Within r²SCAN with spin–orbit coupling, mobile electrons in Ag2InGaO4 (P-3m1, trigonal) (remark: The undoped crystal's own electrons and holes change the coefficient by 10 μV/K or more up to 10¹⁸ per cm³ at 900 K, and the second set's often at heavier doping and lower temperature too. Those values hang on the gap, and on giving electrons and holes the same relaxation time. r2SCAN usually makes a gap too narrow. HSE06 gives these bands a gap of 1.74 eV) is found to have a highest power factor over relaxation time (300 K) of 2.4 ×10¹⁰ W/(m K² s), a highest power factor over relaxation time (600 K) of 6.7 ×10¹⁰ W/(m K² s) and a highest power factor over relaxation time (900 K) of 12 ×10¹⁰ W/(m K² s). Within r²SCAN with spin–orbit coupling, mobile electrons in SbAsTe3 (C2/m, monoclinic) (remark: The undoped crystal's own electrons and holes change the coefficient by 10 μV/K or more up to 10¹⁸ per cm³ at 300 K, up to 10¹⁹ at 600 K and up to 10²⁰ at 900 K, and the second set's often at heavier doping and lower temperature too. Those values hang on the gap, and on giving electrons and holes the same relaxation time. r2SCAN usually makes a gap too narrow. HSE06 gives these bands a gap of 0.35 eV) is found to have a highest power factor over relaxation time (300 K) of 9.5 ×10¹⁰ W/(m K² s), a highest power factor over relaxation time (600 K) of 29 ×10¹⁰ W/(m K² s) and a highest power factor over relaxation time (900 K) of 48 ×10¹⁰ W/(m K² s). Within r²SCAN with spin–orbit coupling, electrons in Ti2Ni2InSb (I-42d) (remark: The undoped crystal's own electrons and holes change the coefficient by 10 μV/K or more up to 10¹⁹ per cm³ at 600 K and up to 10²⁰ at 900 K, and the second set's often at heavier doping and lower temperature too. Those values hang on the gap, and on giving electrons and holes the same relaxation time. HSE06 gives these bands a gap of 0.60 eV) is found to have a highest power factor over relaxation time (300 K) of 15 ×10¹⁰ W/(m K² s), a highest power factor over relaxation time (600 K) of 36 ×10¹⁰ W/(m K² s) and a highest power factor over relaxation time (900 K) of 56 ×10¹⁰ W/(m K² s). Within HSE06 with spin–orbit coupling, mobile electrons in NaNbO3 (R3c, rhombohedral) is found to have a highest power factor over relaxation time (300 K) of 26 ×10¹⁰ W/(m K² s), a highest power factor over relaxation time (600 K) of 65 ×10¹⁰ W/(m K² s) and a highest power factor over relaxation time (900 K) of 98 ×10¹⁰ W/(m K² s).